DFT results

r2SCAN + harmonic transition-state theory run on host Hf-O bond close to the interface of an amorphous HfO2 film on amorphous InGaZnO4, 2.3 Å into the amorphous HfO2 from interface 1, total charge 0, reaction: Hf-O + H2 → Hf-H + H-O (remark: one path at one site in one model; only H's modes are counted; no tunnelling; not checked against measurements) finished: forward kinetic isotope effect, k_H/k_D, at 125 °C = 2.7, forward kinetic isotope effect, k_H/k_D, at 400 °C = 2.1, H/D KIE for the reverse step at 125 °C = 3.0, H/D KIE for the reverse step at 400 °C = 2.1
r2SCAN + harmonic transition-state theory run on V_O defect in the interface region of SiO2 on Si(001), 0.0 Å into the Si from interface 1, total charge 0, reaction: Si-Si + H2 → Si-H + H-Si (remark: one path at one site in one model; the reactants have a lower arrangement; only H's modes are counted; no tunnelling; not checked against measurements) finished: forward kinetic isotope effect, k_H/k_D, at 125 °C = 2.7, forward kinetic isotope effect, k_H/k_D, at 400 °C = 2.1